Q: What does r2SCAN+rVV10 give for Br2La4PSi [P2/m]?
A: The formation enthalpy is -1.6 eV per atom.

Q: What does r²SCAN give for O7SnTi2Zn2 [Cmcm]?
A: The formation enthalpy is -2.3 eV per atom.